Simulation summary

Within r²SCAN+rVV10, gallium on the aluminum site (Ga_Al) in B2 AlFe (substituted fraction x = 1/16) (remark: doubtful: the cells may be in different spin or electronic states, so their differences needn't come from the stated change) is found to have a D(E) averaged from about 0.4 eV below to about 0.4 eV above E_F of 0.624 states/eV per atom, a degree of spin polarisation around E_F of -36.53 %, a total spin moment per cell of 10.9 μ_B and a maximum local spin moment of 2.004 μ_B.

Within DFT-r2SCAN, a neutral copper monovacancy (V_Cu) (next to 4 Cu, 4 Mg and 4 Pd) in orthorhombic Cu3Mg2Pd3 (space group Pmmm) (32 atoms/cell) is found to have a D(E) averaged from about 0.4 eV below to about 0.4 eV above E_F of 0.260 states/eV per atom.

Within r²SCAN+SOC, neutral antisite phosphorus on the palladium sublattice (P_Pd) in tetragonal BaP2Pd4Sn (space group P4/mmm) (32 atoms/cell) is found to have a D(E) averaged from about 0.4 eV below to about 0.4 eV above E_F of 0.486 states/eV per atom.

Within OFR2, triclinic Mo4SSe6Te (space group P1) is found to have a D(E) averaged from about 0.4 eV below to about 0.4 eV above E_F of 0.288 states/eV per atom.

Within DFT-HSE06, tetragonal NiRuY2 (space group P4/mmm) is found to have a D(E) averaged from about 0.4 eV below to about 0.4 eV above E_F of 0.334 states/eV per atom.

A neutral hafnium monovacancy (V_Hf) (site 2 of 2) in tetragonal CaHf3Pd12 (space group P4/mmm) (32 atoms/cell) was studied in DFT-PBEsol, where its D(E) averaged from about 0.4 eV below to about 0.4 eV above E_F equals 0.601 states/eV per atom.

Iron on the cobalt site (Fe_Co) in monoclinic CoMnSn4 (space group C2/m) (substituted fraction x = 1/4) was studied in DFT-r2SCAN (remark: doubtful), where its D(E) averaged from about 0.4 eV below to about 0.4 eV above E_F equals 0.408 states/eV per atom, its degree of spin polarisation around E_F equals -2.73 %, its total spin moment per cell equals 0.303 μ_B and its maximum local spin moment equals 3.936 μ_B.

trigonal Al6CuNi3 (space group P3m1) was studied in DFT-r2SCAN, where its D(E) averaged from about 0.4 eV below to about 0.4 eV above E_F equals 0.215 states/eV per atom.

trigonal BaCoO2 (space group P3121) was studied in DFT-PBEsol, where its D(E) averaged from about 0.4 eV below to about 0.4 eV above E_F equals 0.585 states/eV per atom, its degree of spin polarisation around E_F equals -85.22 % and its maximum local spin moment equals 2.274 μ_B.

Within TM, a neutral nickel monovacancy (V_Ni) (site 2 of 3) in rhombohedral Ni3PdSe6 (space group R3) (30 atoms/cell) is found to have a D(E) averaged from about 0.4 eV below to about 0.4 eV above E_F of 0.594 states/eV per atom.

Within HISS, orthorhombic Al8Co3Cu2 (space group Cmmm) is found to have a D(E) averaged from about 0.4 eV below to about 0.4 eV above E_F of 0.222 states/eV per atom.

Within DFT-PBEsol, iron on the rhodium site (Fe_Rh) in cubic GaRhV6 (space group Pm-3) (substituted fraction x = 1/4) is found to have a D(E) averaged from about 0.4 eV below to about 0.4 eV above E_F of 1.061 states/eV per atom.

A neutral Al vacancy in Pd5Al2 (space group P-1) (28-atom cell) was studied in DFT-r2SCAN, where its D(E) averaged from about 0.4 eV below to about 0.4 eV above E_F equals 0.398 states/eV per atom.

Al substituting for Mg in MgZr9In2 (space group P4/mmm) (1 in 4) was studied in DFT-HSE06, where its D(E) averaged from about 0.4 eV below to about 0.4 eV above E_F equals 0.710 states/eV per atom.

Within rMS-RPBEl, a neutral bismuth monovacancy (V_Bi) (site 3 of 3) in monoclinic Bi3Ge4InTe10 (space group Pm) (36 atoms/cell) is found to have a D(E) averaged from about 0.4 eV below to about 0.4 eV above E_F of 0.350 states/eV per atom.

A neutral niobium monovacancy (V_Nb) (site 1 of 3) in orthorhombic LiNb4O6 (space group Pmmm) (33 atoms/cell) was studied in DFT-r2SCAN, where its D(E) averaged from about 0.4 eV below to about 0.4 eV above E_F equals 0.252 states/eV per atom.

Within DFT-r2SCAN, trigonal Co3Cu5Ni2 (space group P3m1) is found to have a D(E) averaged from about 0.4 eV below to about 0.4 eV above E_F of 0.641 states/eV per atom, a degree of spin polarisation around E_F of -54.01 % and a maximum local spin moment of 2.019 μ_B.

Within DFT-PBEsol, zirconium on the calcium site (Zr_Ca) in cubic AuCa2Pt (space group Fm-3m) (substituted fraction x = 1/16) is found to have a D(E) averaged from about 0.4 eV below to about 0.4 eV above E_F of 0.472 states/eV per atom.

Nitrogen on the carbon site (N_C) in hexagonal AlC2PV4 (space group P-6m2) (substituted fraction x = 1/8) was studied in DFT-r2SCAN, where its D(E) averaged from about 0.4 eV below to about 0.4 eV above E_F equals 0.517 states/eV per atom.

Neutral interstitial hydrogen (H_i) in monoclinic IrNb2Si2 (space group C2/m) (30 atoms/cell) was studied in DFT-r2SCAN, where its D(E) averaged from about 0.4 eV below to about 0.4 eV above E_F equals 0.428 states/eV per atom.

Within DFT (LDA), orthorhombic CaCuMg3Se5 (space group Imm2) is found to have a D(E) averaged from about 0.4 eV below to about 0.4 eV above E_F of 0.373 states/eV per atom.

Within WC, lithium on the palladium site (Li_Pd) (next to 7 Mg, 6 Pd and 1 Sn) in monoclinic Mg5Pd6Sn (space group P2/m) (substituted fraction x = 1/12) is found to have a D(E) averaged from about 0.4 eV below to about 0.4 eV above E_F of 0.366 states/eV per atom.

Aluminum on the nickel site (Al_Ni) in monoclinic Mg3Ni4P4 (space group C2/m) (substituted fraction x = 1/12) was studied in DFT (LDA), where its D(E) averaged from about 0.4 eV below to about 0.4 eV above E_F equals 0.387 states/eV per atom.

Within DFT-r2SCAN, monoclinic SSe7Sn3Ta (space group Pm) is found to have a D(E) averaged from about 0.4 eV below to about 0.4 eV above E_F of 0.185 states/eV per atom.